Calculated properties

r2SCAN+rVV10 run on Pca2_1 Hf0.5Zr0.5O2(001) ferroelectric capacitor with TaN(110) top and bottom electrodes in short circuit, abrupt monodomain MFM stack, ordered alloy of 8 cation layers, rs-TaN strained to the ferroelectric's lattice, P with respect to cubic fluorite (remark: not checked against measurements) finished: out-of-plane electric field in the film (negative if it opposes the polarization) = -4.5 MV/cm